According to r2SCAN on HSE06 geometries, a La–Y defect pair (La(Zr)–Y(Zr)) in HfZrO₄ (hafnium zirconate) [Pc] (polar orthorhombic phase, alternating Hf/Zr (001) layers, charge state -1, S = 1/2, approximately C1 symmetry) (remark: this charge is never the stable one) has a sum of Hf atomic spin populations of -0.01 electrons, a sum of La atomic spin populations of 0.04 electrons, a sum of O atomic spin populations of 0.98 electrons, a sum of Y atomic spin populations of -0.01 electrons and a sum of Zr atomic spin populations of -0.01 electrons.